Calculated properties

Hg2Mg2SeTe3 in Pmm2, orthorhombic was studied in GGA-PBE, where its heat of formation equals -0.5 eV atom⁻¹.

HfSiC2 in R3m, rhombohedral was studied in GGA-PBE, where its heat of formation equals 0.0 eV atom⁻¹.